At the r2SCAN meta-GGA level, Ti2NbAl (Fm-3m) (remark: the magnetic order is undecided) shows a magnetic moment per atom of 0.00 Bohr magnetons per atom.
At the r2SCAN meta-GGA level, V₄La₃O₁₂ (#11) shows a shear modulus of elasticity of 97 GPa and a Young modulus of 249 GPa.